First-principles data

[r2SCAN] cubic W6NiGa (space group Pm-3), (110) biaxial strain, ε = +2.4%: density ρ = 16.55 g/cm3, avg. NN distance r_NN = 2.550 Å, shortest W–X distance (X in the first shell) = 2.468 Å, d_max from W to its first coordination shell = 3.104 Å, ε_zz (z normal to the (110) plane) = -1.970 %
[r²SCAN+rVV10] monoclinic C8H32B6CrO2 (space group P2_1/c), at p = 3 GPa (remark: not the ground state; doubtful: the run may have ended in a false, metastable or unconverged electronic or spin state): density ρ = 1.366 g/cm3, shortest Cr–X distance (X in the first shell) = 1.730 Å
[r²SCAN+D3(BJ)] triclinic C9H7As3 (space group P-1): density ρ = 2.155 g/cm3, avg. NN distance r_NN = 1.255 Å, lattice constant a = 4.150 Å, cell length b = 9.601 Å, c lattice constant = 13.59 Å, avg. 1NN shell distance (As site) = 1.831 Å
[r2SCAN] bornhardtite (Co3Se4): density ρ = 6.974 g/cm3, avg. NN distance r_NN = 2.285 Å, lattice constant a = 9.791 Å, avg. 1NN shell distance (Co site) = 2.344 Å [experimental value: density 6.17 g/cm³ (bornhardtite)]
[r2SCAN] rhombohedral In3Ga4Sb4As3 (space group R3m): density ρ = 5.489 g/cm3, avg. NN distance r_NN = 2.602 Å, lattice constant a = 4.333 Å, c lattice constant = 74.53 Å, average Sb-site bond length (4 nearest neighbors) = 2.713 Å
[PBEsol] rhombohedral MnFe2Al4 (space group R-3m): density ρ = 4.944 g/cm3, avg. NN distance r_NN = 2.433 Å, lattice constant a = 4.131 Å, c lattice constant = 18.72 Å, average Fe-site bond length (11 nearest neighbors) = 2.569 Å
[r2SCAN] cubic AgFe4MnSe8 (space group F-43m) (remark: not the ground state): density ρ = 5.753 g/cm3, avg. NN distance r_NN = 2.486 Å, lattice constant a = 10.55 Å, average Fe-site bond length (6 nearest neighbors) = 2.518 Å
[r2SCAN] Zn2Al (space group Immm): density ρ = 5.800 g/cm3, avg. NN distance r_NN = 2.737 Å, lattice constant a = 2.737 Å, cell length b = 3.881 Å, c lattice constant = 8.505 Å, avg. 1NN shell distance (Zn site) = 2.815 Å